Simulation summary

We ran r²SCAN on a (1 0 0)-oriented surface of tetragonal Fe-Pd-Ni compound Fe₂PdNi₂ in P4/mbm, No. 127 (10.1 Å film) and found that its work function is 4.25 eV. We ran HISS on a (1 0 1)-oriented surface of delta′-Ti₂N (14.9 Å film) and found that its work function is 2.68 eV. When a (010) film of W2Ga2Al7 (about 12 Å thick (on the ordered crystal's own axes), with Cd for the outermost Ga) is calculated with r²SCAN, the work function is 3.50 eV. When a (1 0 0)-oriented surface of monoclinic FeCo₄Ge (iron cobalt germanide) in C2/m, No. 12 (14.9 Å film) is calculated with r²SCAN, the work function is 4.26 eV.